A Ge atom (bonded to 5 O at 1.78 to 1.88 Å; 1.9 Å from the defect's centre; 5.0 Å into the amorphous GeO2 from the interface) at an O dangling bond (backed by one Ge) (charge -1; 4.4 Å into the amorphous GeO2 from the interface) in a stack of GeO2 on Ge(001) (model 2) was studied in DFT-HSE06 (remark: one small model of the interface), where its ground-state IAO charge of Ge equals 1.62 e. Within DFT-HSE06, a Ge atom (bonded to 1 Si at 2.40 Å and 2 Ge at 2.45 to 2.60 Å; 2.1 Å from the defect's centre; 4.9 Å into the Si0.5Ge0.5 from the interface) at a Ge vacancy (charge 0; 3.5 Å into the Si0.5Ge0.5 from the interface) in a stack of fully strained Si0.5Ge0.5 epilayer on (001)-oriented silicon (remark: one small model of the interface) is found to have a ground-state IAO charge of Ge of -0.04 e. A Ge atom (bonded to 1 F at 1.76 Å, 2 Si at 2.37 to 2.44 Å and 1 Ge at 2.47 Å; bonded to the added F; 1.5 Å into the Si0.25Ge0.75 from the interface) at a Ge dangling bond (backed by two Si and one Ge) with added F (charge 0; 0.6 Å into the Si0.25Ge0.75 from the interface) in a stack of SiO2 on strain-free, (001)-oriented Si0.25Ge0.75 was studied in DFT-HSE06 (remark: one small model of the interface; the alloy is an ordered stand-in), where its ground-state IAO charge of Ge equals 0.48 e.